DFT results

At the DFT-r2SCAN level, dissolved Fe in Ta2N [P-31m] (rich limits set by the pure elements or spontaneous vacancies, ignoring other compounds) (remark: not checked against measurements) shows a Ta-rich equilibrium activation enthalpy of interstitial diffusion, with its most stable site as the zero of energy of 4.33 eV and a N-rich equilibrium activation enthalpy of interstitial diffusion, with its most stable site as the zero of energy of 5.87 eV.
According to optB86b-vdW on r²SCAN geometries, In solute in Nb4N3 [I4/mmm, no. 139] (chemical potentials bounded by the elemental phases or spontaneous vacancy formation, competing compounds not considered) (remark: not checked against measurements) has a Nb-rich equilibrium activation enthalpy of interstitial diffusion, with its most stable site as the zero of energy of 6.68 eV and a N-rich equilibrium activation enthalpy of interstitial diffusion, with its most stable site as the zero of energy of 8.69 eV.
At the DFT-r2SCAN level, Be solute in NiSi (nickel monosilicide) [Pnma, no. 62] (chemical potentials bounded by the elemental phases or spontaneous vacancy formation, competing compounds not considered) (remark: not checked against measurements) shows a Ni-rich equilibrium activation enthalpy of interstitial diffusion, with its most stable site as the zero of energy of 3.22 eV and a Si-rich equilibrium activation enthalpy of interstitial diffusion, with its most stable site as the zero of energy of 2.27 eV.
At the PBEsol on r²SCAN geometries level, Ir solute in NbSi2 (niobium disilicide) [P6222, no. 180] (chemical potentials bounded by the elemental phases or spontaneous vacancy formation, competing compounds not considered) (remark: not checked against measurements) shows a Nb-rich equilibrium activation enthalpy of interstitial diffusion, with its most stable site as the zero of energy of 3.66 eV and a Si-rich equilibrium activation enthalpy of interstitial diffusion, with its most stable site as the zero of energy of 5.00 eV.
At the PBEsol on r²SCAN geometries level, dissolved Ga in MoC [P-6m2] (rich limits set by the pure elements or spontaneous vacancies, ignoring other compounds) (remark: not checked against measurements) shows a Mo-rich equilibrium activation enthalpy of interstitial diffusion, with its most stable site as the zero of energy of 4.05 eV and a C-rich equilibrium activation enthalpy of interstitial diffusion, with its most stable site as the zero of energy of 4.50 eV.
At the PBEsol on r²SCAN geometries level, dissolved Al in Ni3Si [Pm-3m] (rich limits set by the pure elements or spontaneous vacancies, ignoring other compounds) (remark: not checked against measurements; a lower, disordered structure isn't counted; this route is in doubt) shows a Ni-rich equilibrium activation enthalpy of interstitial diffusion, with its most stable site as the zero of energy of 5.95 eV and a Si-rich equilibrium activation enthalpy of interstitial diffusion, with its most stable site as the zero of energy of 5.20 eV.
At the RPBE on r²SCAN geometries level, Re solute in Pd2Si (dipalladium silicide) [P-62m, no. 189] (chemical potentials bounded by the elemental phases or spontaneous vacancy formation, competing compounds not considered) (remark: not checked against measurements; this route is in doubt) shows a Pd-rich equilibrium activation enthalpy of interstitial diffusion, with its most stable site as the zero of energy of 2.72 eV and a Si-rich equilibrium activation enthalpy of interstitial diffusion, with its most stable site as the zero of energy of 3.64 eV.
According to DFT-r2SCAN, Co solute in NiSi2 (nickel disilicide) [Fm-3m, no. 225] (chemical potentials bounded by the elemental phases or spontaneous vacancy formation, competing compounds not considered) (remark: not checked against measurements) has a Ni-rich equilibrium activation enthalpy of interstitial diffusion, with its most stable site as the zero of energy of 4.69 eV and a Si-rich equilibrium activation enthalpy of interstitial diffusion, with its most stable site as the zero of energy of 5.03 eV.
At the DFT-r2SCAN level, Fe solute in IrO2 (iridium dioxide) [P42/mnm, no. 136] (chemical potentials bounded by the elemental phases or spontaneous vacancy formation, competing compounds not considered) (remark: not checked against measurements) shows an Ir-rich equilibrium activation enthalpy of interstitial diffusion, with its most stable site as the zero of energy of 3.55 eV and an O-rich equilibrium activation enthalpy of interstitial diffusion, with its most stable site as the zero of energy of 6.41 eV.
According to PBEsol on r²SCAN geometries, Re solute in RuSi (ruthenium monosilicide) [Pm-3m, no. 221] (chemical potentials bounded by the elemental phases or spontaneous vacancy formation, competing compounds not considered) (remark: not checked against measurements) has a Ru-rich equilibrium activation enthalpy of interstitial diffusion, with its most stable site as the zero of energy of 8.92 eV and a Si-rich equilibrium activation enthalpy of interstitial diffusion, with its most stable site as the zero of energy of 9.84 eV.